{"formula": "wurtzite AlN alloyed with In and La at 8.33% and 8.33% of the cation sites, respectively", "case": "zero external stress, random alloy modelled by one Al40In4La4N48 SQS, no domain walls", "xc": "LDA", "remark": "the same calculation in r2SCAN+rVV10 missed its lab check", "33 component of the piezoelectric strain tensor d [pm/V]": 7.4, "31 component of the piezoelectric strain tensor d [pm/V]": -3.2, "15 component of the piezoelectric strain tensor d [pm/V]": -6.3, "effective piezoelectric coefficient d33,f of a clamped film along c [pm/V]": 5.09}
{"formula": "amorphous Si3N4 with 4.3 NH2 and 4.3 NH per nm², carrying the product of Ru(chd)(CO)3 → Ru(chd)(CO)2* + CO", "case": "reaction Ru(chd)(CO)2* + H2 → RuH(CO)2(chd·H)* (and then RuC8H10O2 leaves to the gas), 1.16 nm² supercell", "xc": "optB88-vdW//r2SCAN+rVV10", "remark": "not checked against measurements; its edge-sharing tetrahedra may be unusually reactive; one patch of a glass that a learned potential made; the slab has a lower form", "activation energy from the adsorbed state [eV]": 0.87, "ΔETS (vs. separated reactants) [eV]": 0.65, "reaction energy to the adsorbed products, relative to the separated reactants [eV]": 0.04, "E(separated products) − E(separated reactants) [eV]": 0.88, "E_des of the gaseous product [eV]": 0.85}